DFT results

Ru(EtCp)2 adsorbed on hydroxylated rutile SnO2(110), with 4.7 terminal OH and 4.7 bridging OH per nm² (molecular adsorption, coverage 0.78 nm⁻²) was studied in rev-vdW-DF2//r2SCAN+rVV10 (remark: not checked against measurements; the gap nearly closes, so it's sensitive to the cell and method; depends on the slab's thickness), where its energy of adsorption, negative when adsorption is favorable equals -0.75 eV. Within r2SCAN+rVV10, NO on a free-standing graphene monolayer (molecular adsorption, coverage 0.77 nm⁻²) (remark: not checked against measurements) is found to have an energy of adsorption, negative when adsorption is favorable of -0.16 eV. SiH(NMe2)3 adsorbed on fluorinated monoclinic HfO2(001), with 7.6 bridging F per nm² (coverage 0.95 per nm², intact) was studied in HSE06-D3//r2SCAN+rVV10 (remark: not checked against measurements; partly dissociated, with a bond stretched by over 18%; one of several forms of this termination; the surface is metastable, as it has a lower form), where its energy of adsorption, negative when adsorption is favorable equals -1.79 eV. HfCp2Me2 adsorbed on amorphous SiO2 with 4.1 Si-CH3 per nm² (molecular adsorption, coverage 0.69 nm⁻²) was studied in rev-vdW-DF2//r2SCAN+rVV10 (remark: not checked against measurements; one small patch, and a learned potential made the glass), where its energy of adsorption, negative when adsorption is favorable equals -0.57 eV. Within r2SCAN+rVV10, ZrCl4 adsorbed on bare α-Al2O3(0001) (coverage 0.73 per nm², intact) (remark: not checked against measurements) is found to have an energy of adsorption, negative when adsorption is favorable of -4.38 eV. NH2 on the clean bixbyite Y2O3(111) surface (molecular adsorption, coverage 0.52 nm⁻²) was studied in r2SCAN+rVV10 (remark: not checked against measurements), where its energy of adsorption, negative when adsorption is favorable equals -1.08 eV. Within r2SCAN+rVV10, GaMe3 adsorbed on bare C54-TiSi2(001) (molecular adsorption, coverage 0.64 nm⁻²) (remark: not checked against measurements; the thin slab distorts; the surface is metastable, as it has a lower form; at best metastable, as a reacted form is lower in r2SCAN+rVV10) is found to have an energy of adsorption, negative when adsorption is favorable of -1.55 eV. Within rev-vdW-DF2, Ru(C6H6)(chd) adsorbed on Ru(0001) precovered with 1.3 chd per nm² (1.59 nm² cell, chd: 1,3-cyclohexadiene) (remark: this method missed its lab check on clean surfaces; the search may have missed a lower arrangement of the layer) is found to have an E_ad (negative = bound) of -1.23 eV and an E_ads − E_ads(clean surface), positive if weaker of 0.53 eV. Within RPBE-D3//r2SCAN+rVV10, (3-dimethylaminopropyl)dimethylindium adsorbed on hydroxylated wurtzite ZnO(10-10), with 3.0 terminal OH, 3.0 bridging OH and 3.0 H2O per nm² (coverage 0.75 per nm², intact) (remark: not checked against measurements) is found to have an energy of adsorption, negative when adsorption is favorable of -0.77 eV. Within RPBE//rev-vdW-DF2, AlH2(Me-amd) adsorbed on Al/Sc-terminated Al3Sc(111) (Me-amd: N,N'-dimethylacetamidinate) (remark: the same calculation in rev-vdW-DF2 missed its lab check; some starts fell apart, so it may be short-lived) is found to have an E_ad (negative = bound) of 0.35 eV and a ΔE_f [Al(s), CH4(g), NH3(g), H2(g) reference] of 5.33 eV. trimethyl(pyrrolidino)silane adsorbed on hydroxylated monoclinic ZrO2(-111), with 4.5 bridging OH per nm² (molecular adsorption, coverage 0.75 nm⁻²) was studied in ωB97M-V//r2SCAN+rVV10 (remark: not checked against measurements), where its energy of adsorption, negative when adsorption is favorable equals -1.07 eV. Within rev-vdW-DF2, surface-bound Al(CH3CH(CH2)CH3)2(acac) on CoAl(110) terminated by both aluminum and cobalt atoms (acac: acetylacetonate) (remark: this method missed its lab check) is found to have an E_ad (negative = bound) of -2.07 eV and a ΔE_f [Al(s), CH4(g), H2O(g), H2(g) reference] of 6.48 eV. TiCl4 adsorbed on Ge(100)-(2×1), with one Cl on each dimer atom (coverage 0.78 per nm², intact) was studied in RPA+rSE@PBEsol//r2SCAN+rVV10 (remark: not checked against measurements), where its energy of adsorption, negative when adsorption is favorable equals -0.33 eV. WCl6 adsorbed on bare Ir(111) (coverage 0.98 per nm², intact) was studied in r2SCAN+rVV10 in VASP (remark: this method missed its lab check; at best metastable, as a reacted form is lower in r2SCAN+rVV10), where its energy of adsorption, negative when adsorption is favorable equals -3.11 eV. atomic H adsorbed on bare Si0.5Ge0.5(100), with buckled dimers (p(2×2)) (coverage of 0.82 × 10¹⁴ cm⁻²) was studied in HSE06-D3//r2SCAN+rVV10 (remark: the same calculation in r2SCAN+rVV10 missed its lab check; one random arrangement of the alloy), where its energy of adsorption, negative when adsorption is favorable equals -2.98 eV and its adsorption energy referenced to half a gas-phase H2 molecule equals -0.71 eV. CF2 adsorbed on bare β-Mo2N(001) (coverage 0.69 per nm², intact) was studied in rev-vdW-DF2 (remark: the same calculation in r2SCAN+rVV10 missed its lab check; the surface is metastable, as it has a lower form; at best metastable, as a reacted form is lower in r2SCAN+rVV10; a bond of the surface opens), where its energy of adsorption, negative when adsorption is favorable equals -2.52 eV. Within rev-vdW-DF2, SiH2(NHtBu)2 adsorbed on bare Cu(111) (coverage 0.67 per nm², intact) (remark: the same calculation in r2SCAN+rVV10 missed its lab check) is found to have an energy of adsorption, negative when adsorption is favorable of -1.23 eV. the CoI2/Co(0001) adsorption system was studied in RPBE//rev-vdW-DF2 (remark: the same calculation in rev-vdW-DF2 missed its lab check), where its E_ad (negative = bound) equals -2.52 eV and its ΔE_f (vs. Co(s), HI(g), H2(g)) equals -2.03 eV. cyclo[CH(SiCl3)CHCHCHCH](ads) on NiSi2(111), Si-terminated was studied in r2SCAN+rVV10//rev-vdW-DF2 (remark: the same calculation in rev-vdW-DF2 missed its lab check), where its E_ad (negative = bound) equals -1.65 eV and its formation energy relative to HCl(g), SiH4(g), CH4(g) and H2(g) equals 2.43 eV. Within rev-vdW-DF2, thiophene adsorbed on bare W(110) (molecular adsorption, coverage 0.88 nm⁻²) (remark: the same calculation in r2SCAN+rVV10 missed its lab check; at best metastable, as a reacted form is lower in r2SCAN+rVV10) is found to have an energy of adsorption, negative when adsorption is favorable of -2.76 eV. the CO/Mo(110) adsorption system was studied in rev-vdW-DF2 (remark: this method missed its lab check), where its E_ad (negative = bound) equals -1.97 eV and its energy of formation from CH4(g), H2O(g) and H2(g) equals 0.78 eV. SiMe4 adsorbed on Si(111), with one CH3 on each top Si atom (molecular adsorption, coverage 0.87 nm⁻²) was studied in r2SCAN+rVV10 (remark: not checked against measurements), where its energy of adsorption, negative when adsorption is favorable equals -0.28 eV. pyridine adsorbed on fluorinated β-Ga2O3(010), with 2.9 terminal F and 8.7 bridging F per nm² (molecular adsorption, coverage 0.73 nm⁻²) was studied in r2SCAN+rVV10 (remark: not checked against measurements; the surface is metastable, as it has a lower form), where its energy of adsorption, negative when adsorption is favorable equals -2.16 eV. N2O adsorbed on AlN(0001) with NH2 on 3/4 of the top Al atoms and NH3 on the remaining 1/4 (molecular adsorption, coverage 1.00 nm⁻²) was studied in rev-vdW-DF2//r2SCAN+rVV10 (remark: not checked against measurements; the slab has an unscreened polarization field), where its energy of adsorption, negative when adsorption is favorable equals -0.18 eV. Within RPBE//rev-vdW-DF2, CH2NH surface species on an Al3Ti(110) slab with aluminum termination (remark: the same calculation in rev-vdW-DF2 missed its lab check) is found to have an E_ad (negative = bound) of -0.81 eV and an energy of formation from CH4(g), NH3(g) and H2(g) of 1.64 eV. Within HSE06-D3//r2SCAN+rVV10, HfCl4 adsorbed on bare NiO(100) (coverage 0.73 per nm², intact) (remark: not checked against measurements; no Hubbard U) is found to have an energy of adsorption, negative when adsorption is favorable of -2.94 eV. Within RPBE-D3//r2SCAN+rVV10, NH3 adsorbed on fluorinated hexagonal La2O3(0001), with 15.0 F per nm² (coverage 0.83 per nm², intact) (remark: not checked against measurements; one of several forms of this termination; the surface is metastable, as it has a lower form) is found to have an energy of adsorption, negative when adsorption is favorable of -0.79 eV. Mo(CO)6 on NH2/OH/NH-terminated amorphous Si2N2O (1.7/3.4/3.4 groups per nm²) (molecular adsorption, coverage 0.85 nm⁻²) was studied in ωB97M-V//r2SCAN+rVV10 (remark: not checked against measurements; one small patch, and a learned potential made the glass; the surface is metastable, as it has a lower form), where its energy of adsorption, negative when adsorption is favorable equals -0.68 eV. EtOH adsorbed on a free monolayer of MoS2 (coverage 0.72 per nm², intact) was studied in RPA@PBEsol//r2SCAN+rVV10 (remark: not checked against measurements), where its energy of adsorption, negative when adsorption is favorable equals -0.20 eV. Within rev-vdW-DF2, atomic Cl adsorbed on Si-terminated tetragonal MoSi2(112) precovered with 4.8 Si per nm² (1.24 nm² cell) (remark: this method missed its lab check on clean surfaces; an adsorbed state may be short-lived) is found to have an E_ad (negative = bound) of -3.74 eV and an E_ads − E_ads(clean surface), positive if weaker of 0.04 eV. Within ωB97M-V//r2SCAN+rVV10, GaMe3 adsorbed on β-Si3N4(0001) with 6.0 OH and 6.0 NH per nm² (molecular adsorption, coverage 0.67 nm⁻²) (remark: not checked against measurements; the surface is metastable, as it has a lower form) is found to have an energy of adsorption, negative when adsorption is favorable of -0.80 eV. Within RPBE//rev-vdW-DF2, single-atom I adsorbate on the mixed Ni+Si termination of NiSi(111) (remark: the same calculation in rev-vdW-DF2 missed its lab check) is found to have an E_ad (negative = bound) of -2.33 eV and a formation energy relative to HI(g) and H2(g) of -1.30 eV.